Calculated properties

r²SCAN run on amorphous multicomponent oxide with In, Ga and Zn cations in a mole ratio of 1:3:2, In atom (bonded to 5 O at 2.08 to 2.30 Å), defect-free, quenched sample 5 (remark: such values missed their lab check, which had only other elements; a learned potential made the glass; the sign means little, as η is near 1) finished: quadrupole coupling C_Q of ¹¹⁵In = -272 MHz, field-gradient asymmetry η = 0.94
r2SCAN with semicore states run on amorphous multicomponent oxide with In, Ga and Zn cations in a mole ratio of 3:1:1, In atom (bonded to 5 O at 2.07 to 2.22 Å), defect-free, quenched sample 3 (remark: such values missed their lab check, which had only other elements; a learned potential made the glass) finished: quadrupole coupling C_Q of ¹¹⁵In = -164 MHz
r²SCAN run on amorphous multicomponent oxide with In, Ga and Zn cations in a mole ratio of 2:1:3, In atom (with a share of the trapped electrons; neighbours O at 2.08, 2.21, 2.26, 2.28 and 2.37 Å; nearest metal Ga at 2.80 Å; 1.86 Å from the defect) at an O vacancy (charge 0; the missing O was bonded to 1 In, 1 Ga and 2 Zn; nearest metals Ga at 1.7 Å, In at 1.9 Å, Zn at 2.0 Å, Zn at 2.6 Å and Ga at 2.8 Å) (remark: such values missed their lab check, which had only other elements; a learned potential made the glass; it may ionize in a larger cell) finished: quadrupole coupling C_Q of ¹¹⁵In = -237 MHz, field-gradient asymmetry η = 0.17
HSE06 on r2SCAN geometries run on amorphous InGaZnO₄, In atom (bonded to 5 O; 3.97 Å from the defect) at interstitial H (charge +1; as a hydroxyl; nearest metals Ga at 2.3 Å, Ga at 2.4 Å, Zn at 2.6 Å, Zn at 2.6 Å and Ga at 2.9 Å) (remark: such values missed their lab check, which had only other elements; a learned potential made the glass) finished: quadrupole coupling C_Q of ¹¹⁵In = -248 MHz